DFT results

Within harmonic transition-state theory on r²SCAN+rVV10//rev-vdW-DF2, the reaction SiH3N(CH3)2* → SiH2N(CH3)2* + H* on Si-terminated C54-TiSi2(111) precovered with 3.9 (Cp) per nm² (1.82 nm² cell) (remark: the same calculation in rev-vdW-DF2 missed its lab check on clean surfaces' barriers; the layer has a lower arrangement that the search missed; getting through the layer probably has a higher barrier; may be too fast, as any rise to the separated fragments isn't counted) is found to have a log10 γ (reaction probability per gas-phase collision with the surface, no blocking by the layer, 300 °C) of -7.1. Within r2SCAN meta-GGA, a Zn atom (bonded to 4 O; 2.43 Å from the defect) at an O vacancy holding two H (charge +2; as one H on metal and a hydroxyl; the missing O was bonded to 4 In; nearest metals In at 2.1 Å, In at 2.3 Å, In at 2.3 Å, In at 2.6 Å and Ga at 3.5 Å) in amorphous mixed oxide of indium, gallium and zinc in the atomic proportions 3:1:2 (remark: such values missed their lab check; a learned potential made the glass) is found to have a nuclear quadrupole coupling constant C_Q of ⁶⁷Zn of 15.9 MHz and an asymmetry parameter η of the electric field gradient tensor of 0.47.